According to ωB97M-V//ωB97X-D3(BJ), the gas-phase dissociative electron attachment e⁻ + Zn(NH2) → Zn + NH2⁻ (remark: not checked against measurements) has a thermochemical threshold energy at 0 K of 0.34 eV. According to CCSD(T)//ωB97X-D3(BJ), the gas-phase dissociative ionization e⁻ + MoMeCl → MoMe + Cl⁺ + 2 e⁻ (remark: not checked against measurements) has a thermochemical threshold energy at 0 K of 16.90 eV. According to CCSD(T)//ωB97X-D3(BJ), the gas-phase dissociative ionization e⁻ + Zn(allyl)Me → Zn(allyl) + CH3⁺ + 2 e⁻ (remark: not checked against measurements) has a thermochemical threshold energy at 0 K of 12.93 eV. At the B2GP-PLYP-D3(BJ)//ωB97X-D3(BJ) level, the gas-phase dissociative electron attachment e⁻ + RuF3(NH2) → RuF2(NH2)⁻ + F (remark: not checked against measurements; a ground state's spin is unsure) shows a thermochemical threshold energy at 0 K of 1.41 eV. At the PBE0-D3(BJ)//ωB97X-D3(BJ) level, the gas-phase electron-impact dissociative ionization SiH$_2$FCl + e⁻ → Cl⁺ + SiH$_2$F + 2e⁻ (remark: not checked against measurements) shows a thermochemical threshold energy at 0 K of 17.76 eV. According to B2GP-PLYP-D3(BJ)//ωB97X-D3(BJ), the gas-phase dissociative ionization e⁻ + PtMe2 → PtMe⁺ + CH3 + 2 e⁻ (remark: not checked against measurements; lacks the spin-orbit correction) has a thermochemical threshold energy at 0 K of 11.91 eV. According to B2GP-PLYP-D3(BJ)//ωB97X-D3(BJ), the gas-phase dissociative electron attachment e⁻ + SnH2(OH)2 → SnH(OH)2⁻ + H (remark: not checked against measurements) has a thermochemical threshold energy at 0 K of 0.63 eV. According to B2GP-PLYP-D3(BJ)//ωB97X-D3(BJ), the gas-phase dissociative ionization e⁻ + Si(NEt2)(OMe)3 → Si(NEt2)(OMe)2⁺ + OCH3 + 2 e⁻ (remark: not checked against measurements) has a thermochemical threshold energy at 0 K of 10.65 eV. According to ωB97M-V//ωB97X-D3(BJ), the gas-phase dissociative ionization e⁻ + MoCl4(NCMe) → MoCl3(NCMe)⁺ + Cl + 2 e⁻ (NCMe: acetonitrile) (remark: not checked against measurements) has a thermochemical threshold energy at 0 K of 10.39 eV. At the B2GP-PLYP-D3(BJ)//ωB97X-D3(BJ) level, the reaction GaCl$_3$(CO)(g) + e⁻ → GaCl$_2$(CO)⁺(g) + Cl(g) + 2e⁻ (remark: not checked against measurements) shows a thermochemical threshold energy at 0 K of 11.69 eV. According to PBE0-D3(BJ)//ωB97X-D3(BJ), the gas-phase ion-pair formation e⁻ + CH2=CMeCOOMe → CH3C(CH2)C(O)OCH2⁺ + H⁻ + e⁻ (parent molecule: methyl methacrylate) (remark: not checked against measurements) has a thermochemical threshold energy at 0 K of 10.63 eV. According to CCSD(T)//ωB97X-D3(BJ), the gas-phase dissociative electron attachment e⁻ + RuMe3 → RuMe2⁻ + CH3 (remark: not checked against measurements; a ground state's spin is unsure) has a thermochemical threshold energy at 0 K of 1.36 eV. According to B2GP-PLYP-D3(BJ)//ωB97X-D3(BJ), dissociative electron attachment to gas-phase Hf(SH)$_3$ forming SH⁻ and Hf(SH)$_2$ (remark: not checked against measurements) has a thermochemical threshold energy at 0 K of 1.72 eV. According to B2GP-PLYP-D3(BJ)//ωB97X-D3(BJ), the gas-phase ion-pair formation e⁻ + Fe(dmbd) → Fe⁻ + dmbd⁺ + e⁻ (dmbd: 2,3-dimethylbutadiene) (remark: not checked against measurements) has a thermochemical threshold energy at 0 K of 8.95 eV. At the ωB97M-V//ωB97X-D3(BJ) level, the gas-phase dissociative electron attachment e⁻ + SnHMe3 → SnHMe2 + CH3⁻ (remark: not checked against measurements) shows a thermochemical threshold energy at 0 K of 2.91 eV. According to CCSD(T)//ωB97X-D3(BJ), dissociative electron attachment to gas-phase SnH$_2$(CO) producing SnH$_2$⁻ and CO (remark: not checked against measurements) has a thermochemical threshold energy at 0 K of -0.79 eV. According to ωB97M-V//ωB97X-D3(BJ), gas-phase negative ion formation via e⁻ + LaOCl → LaO⁻ + Cl (remark: not checked against measurements) has a thermochemical threshold energy at 0 K of 4.03 eV. At the B2GP-PLYP-D3(BJ)//ωB97X-D3(BJ) level, the gas-phase dissociative ionization e⁻ + OsCp → Os⁺ + Cp + 2 e⁻ (remark: not checked against measurements; a structure keeps a stray imaginary mode) shows a thermochemical threshold energy at 0 K of 12.02 eV. At the B2GP-PLYP-D3(BJ)//ωB97X-D3(BJ) level, the gas-phase dissociative ionization e⁻ + EtCpH → C6H7⁺ (SMILES [CH2]C1=CC=CC1) + CH3 + 2 e⁻ (parent molecule: 1-ethylcyclopentadiene) (remark: this method's mean absolute error is over its lab check's limit) shows a thermochemical threshold energy at 0 K of 9.70 eV. At the PBE0-D3(BJ)//ωB97X-D3(BJ) level, the gas-phase dissociative ionization e⁻ + EtCp → C5H4 (SMILES [C]1C=CC=C1) + C2H5⁺ + 2 e⁻ (parent molecule: ethylcyclopentadienyl radical) (remark: not checked against measurements) shows a thermochemical threshold energy at 0 K of 12.51 eV. At the PBE0-D3(BJ)//ωB97X-D3(BJ) level, the electron-induced heterolytic cleavage SiHBr$_3$ → SiHBr$_2$⁺ + Br⁻ in the gas phase (remark: not checked against measurements) shows a thermochemical threshold energy at 0 K of 8.26 eV. At the B2GP-PLYP-D3(BJ)//ωB97X-D3(BJ) level, the gas-phase dissociative ionization e⁻ + SbCl2(NMe2) → SbCl2⁺ + NMe2 + 2 e⁻ (remark: not checked against measurements) shows a thermochemical threshold energy at 0 K of 10.72 eV. At the PBE0-D3(BJ)//ωB97X-D3(BJ) level, the reaction Pt(CO)$_2$(PH$_3$)(g) + e⁻ → Pt(CO)(PH$_3$)(g) + CO⁺(g) + 2e⁻ (remark: not checked against measurements) shows a thermochemical threshold energy at 0 K of 15.17 eV. According to r2SCAN-D4//ωB97X-D3(BJ), the gas-phase dissociative ionization e⁻ + IrCp(CO)(OH2) → IrCp(CO)⁺ + H2O + 2 e⁻ (remark: not checked against measurements) has a thermochemical threshold energy at 0 K of 7.84 eV. At the ωB97M-V//ωB97X-D3(BJ) level, the reaction Pt(CO)$_2$(PF$_3$)(g) + e⁻ → Pt(CO)(PF$_3$)⁺(g) + CO(g) + 2e⁻ (remark: not checked against measurements; far from the other functionals) shows a thermochemical threshold energy at 0 K of 9.54 eV. At the CCSD(T)//ωB97X-D3(BJ) level, gas-phase negative ion formation via e⁻ + ZrCl$_2$(OH) → ZrCl(OH)⁻ + Cl (remark: not checked against measurements) shows a thermochemical threshold energy at 0 K of 4.22 eV. According to r2SCAN-D4//ωB97X-D3(BJ), the gas-phase dissociative ionization e⁻ + BMe2(PH3) → BMe2 + PH3⁺ + 2 e⁻ (remark: not checked against measurements) has a thermochemical threshold energy at 0 K of 10.68 eV. At the PBE0-D3(BJ)//ωB97X-D3(BJ) level, the gas-phase electron-impact dissociative ionization SbOCl$_3$ + e⁻ → Cl⁺ + SbOCl$_2$ + 2e⁻ (remark: not checked against measurements) shows a thermochemical threshold energy at 0 K of 15.55 eV. According to ωB97M-V//ωB97X-D3(BJ), the gas-phase dissociative ionization e⁻ + RuHF → RuH⁺ + F + 2 e⁻ (remark: not checked against measurements; a ground state's spin is unsure) has a thermochemical threshold energy at 0 K of 12.60 eV. At the PBE0-D3(BJ)//ωB97X-D3(BJ) level, the gas-phase dissociative ionization e⁻ + MgCl(OiPr) → Mg(OiPr)⁺ (rearranged) + Cl + 2 e⁻ (remark: not checked against measurements) shows a thermochemical threshold energy at 0 K of 11.82 eV. According to r2SCAN-D4//ωB97X-D3(BJ), the reaction Mo(C$_6$H$_6$)(CO)(g) + e⁻ → Mo(C$_6$H$_6$)⁺(g) + CO(g) + 2e⁻ (remark: not checked against measurements) has a thermochemical threshold energy at 0 K of 8.24 eV. At the PBE0-D3(BJ)//ωB97X-D3(BJ) level, the gas-phase ion-pair formation e⁻ + HfCl(NMe2)2 → HfCl(NMe2)⁺ + NMe2⁻ + e⁻ (remark: not checked against measurements) shows a thermochemical threshold energy at 0 K of 9.91 eV.